Computed values

1. amorphous Si95Y5 oxynitride with 91% N: r2SCAN with HSE06's shift (remark: a learned potential made the glass) theoretical Tauc gap 4.256 eV, refractive index at 633 nm 2.026
2. glassy HZO (Zr:Hf = 61:39): r2SCAN+rVV10 (remark: a learned potential made the glass) Cahill-Pohl minimum thermal conductivity at 300 K 0.99 W/(m K), Cahill-Pohl minimum thermal conductivity at high temperature 1.1 W/(m K), longitudinal speed of sound 5.30 km/s, transverse speed of sound 2.78 km/s
3. glassy IGO (In:Ga = 81:19): r2SCAN+rVV10 (remark: a learned potential made the glass) electronic dielectric constant 4.39, static dielectric constant 18.7
4. amorphous Ge16In12Se72: r2SCAN+rVV10 (remark: a learned potential made the glass; its conductivities tend to be high) Cahill-Pohl minimum thermal conductivity at 300 K 0.28 W/(m K), Cahill-Pohl minimum thermal conductivity at high temperature 0.28 W/(m K), longitudinal speed of sound 2.30 km/s, transverse speed of sound 1.26 km/s
5. glassy S-Si-Ge (36 at.% Si and 14 at.% Ge, balance S): r2SCAN+rVV10 (remark: a learned potential made the glass; its conductivities tend to be high) Cahill-Pohl minimum thermal conductivity at 300 K 0.51 W/(m K), Cahill-Pohl minimum thermal conductivity at high temperature 0.53 W/(m K), longitudinal speed of sound 3.82 km/s, transverse speed of sound 2.18 km/s
6. glassy Y$_2$O$_3$, electrons trapped by the film itself, averaged over sites: HSE (remark: this method failed its lab check; a learned potential made the glass) effective correlation energy U (charge -1) 0.16 eV
7. amorphous Si81Sr13Ta6 oxide: r²SCAN (remark: a learned potential made the glass) theoretical gap with tail states 4.202 eV
8. amorphous In17Te75Se8: r2SCAN+rVV10 (remark: a learned potential made the glass; this method failed its lab check; its conductivities tend to be low) Allen-Feldman thermal conductivity (600 K) 0.137 W/(m K)
9. glassy Si$_4$N$_2$O$_5$, N$_\text{i}$, mean of the individual site values, E$_F$ at the valence band top, Δμ = 0 relative to the N$_2$ molecule: r²SCAN (remark: the same calculation in HSE06 failed its lab check in oxides; a learned potential made the glass) formation energy (charge +1) 1.97 eV, formation energy (charge 0) 2.52 eV, formation energy (charge -1) 4.74 eV, formation energy (charge -2) 7.53 eV
10. glassy Se-S-Ge-Te (26 at.% S, 13 at.% Ge and 8 at.% Te, balance Se): r²SCAN (remark: a learned potential made the glass) static dielectric constant 8.104
11. glassy hafnium lanthanum silicon titanium oxide (Hf$_{0.36}$La$_{0.26}$Si$_{0.26}$Ti$_{0.12}$O$_{1.87}$): r2SCAN+rVV10 (remark: a learned potential made the glass; this method failed its lab check; its conductivities tend to be low) Allen-Feldman thermal conductivity (600 K) 0.793 W/(m K)
12. amorphous Zn39Sn34Ga27 oxide: r2SCAN with HSE06's shift (remark: a learned potential made the glass) refractive index at 633 nm 2.030